Within r²SCAN, Cu3Cd2Ga (space group P63/mmc) is found to have a net magnetic moment μ of 0.0 μ_B/atom.
Within HSE, Sc2Ga4O9 (space group C2/m) is found to have an E_f of -2.5 eV per atom.
LuNb3O6 (space group P-62m) was studied in r²SCAN, where its E_f equals -3.0 eV per atom.
Sr2Nb7O10 (space group I4/mmm) was studied in r²SCAN, where its average surface energy of the equilibrium crystal shape equals 1.20 J/m², its Wulff area fraction of the main facet family equals 53 %, its equilibrium crystal shape (ECS) flatness equals 1.47, its particle elongation (Gibbs–Wulff construction) equals 1 and its E_f of a 5 nm nanoparticle equals -2.399 eV per atom.
Within r2SCAN+rVV10, ZnInI3 (space group Pmma) is found to have a volume per atom of 37 A^3/atom.
Ba2SrFe2TiO8 (space group P4/mmm) was studied in r2SCAN+U, where its highest magnetic moment on any atom equals 3.77 μ_B, its saturation magnetic polarisation Js equals 0.00 T and its FM stabilisation energy against the most favourable competing order equals -208 meV per magnetic atom.
Within r2SCAN+rVV10, stannite Cu2CdSnSe4 (space group I-42m) is found to have an E_f of -0.4 eV per atom.
RuSi2 (space group Cmce) was studied in r²SCAN, where its elastic shear modulus equals 123 GPa and its E-modulus equals 306 GPa.